Task: estimate the transition-state theory on rev-vdW-DF2//r²SCAN+rVV10 result for the reaction O-H* + MoO2Cl2 → O-MoO2Cl* + HCl at a full inhibitor layer of dichlorodimethylsilane (bound by SiMe2Cl2 + H* → SiC2H6Cl* + HCl; 2.8 per nm²) on amorphous SiO₂ with 4.1×10¹⁴ OH/cm² (in-plane cell area 1.45 nm², pressure of the gas 10 Pa) (remark: not checked against measurements; one patch of a glass that a learned potential made; the slab has a lower form; with estimated vibrations).
Answer: log10 of the site-normalised net rate (s⁻¹) at 250 °C, parallel reactions not considered -6.0, log10 of the site-normalised net rate (s⁻¹) at 400 °C, parallel reactions not considered -4.9 and log10 of the site-normalised net rate (s⁻¹) at 550 °C, parallel reactions not considered -4.1

Q: What does r²SCAN+rVV10 give for monolayer SnSe in the SnS structure (+4% in-plane biaxial strain, relaxed starting from a polar phase) (remark: not checked against measurements)?
A: The valence band maximum relative to the vacuum above (at 0.76 of the way from Γ to X) is -5.071 eV and the conduction band minimum relative to the vacuum above (at 0.80 of the way from Γ to X) is -3.414 eV.